First-principles data

Q: What does HSE06 on r2SCAN geometries give for Si_Ga at the As core of the 90° Shockley partial dislocation in GaAs (F-43m, #216) (Burgers vector 1/6⟨112⟩, line along ⟨110⟩, glide plane (111), core structure: glide set, with the double-period reconstruction, one defect per 16.0 Å of line) (remark: not checked against measurements; includes the potential of a charged line, which depends on the cell)?
A: The charge transition level ε(+1/-2) at the dislocation core, relative to the bulk VBM is 0.69 eV and the charge transition level ε(-2/-3) at the dislocation core, relative to the bulk VBM is 1.02 eV.